Computed values

Crystal & Space group & System & Theory & Binding energy (BE) of one additional O atom [eV] & V(host + one O atom) − V(host) [Å3] & Change in total cell magnetisation on addition of one oxygen atom [μ_B] & abs(ΔV) for one added O atom [Å3] \\
\hline
La$_8$Ni$_3$CoO$_{16}$ & C2/m & O self-interstitial & r2SCAN+U & 0.33 & -1.0 & 0.00 & 1.0 \\
YBCO-247 (Ba4Y2Cu7O14) & - & interstitial O & r2SCAN & 1.02 & -1.3 & -0.27 & 1.3 \\